Computed values

When Ir at an interstitial site in β-silicon nitride (P6₃/m) (charge +3, atom: N with 3 Si at 1.78 to 1.82 Å and 1 Ir at 2.27 Å, 2.3 Å from the defect) is calculated with PBEsol ΔSCF on r2SCAN geometries (remark: such values missed their lab check), the N 1s XPS chemical shift vs. the equivalent site in the defect-free crystal is 2.45 eV and the N 1s core-level shift with respect to the site-averaged pristine bulk value is 2.55 eV.